Computed values

When an O atom (bonded to 1 In, 1 Ga and 2 Zn; 2.68 Å from the defect) at an O vacancy holding one H (charge -1; as H on metal; the missing O was bonded to 1 In and 2 Zn; nearest metals Zn at 1.9 Å, In at 2.2 Å, Zn at 2.4 Å, Ga at 3.0 Å and Zn at 3.5 Å) in amorphous InGaZnO₄ is calculated with HSE06 on r2SCAN geometries (remark: such values missed their lab check; a learned potential made the glass; metals trap two of the electrons, and in HSE06 such forms are almost never as stable as charge +1), the C_Q (e²qQ/h) of ¹⁷O is -3.12 MHz.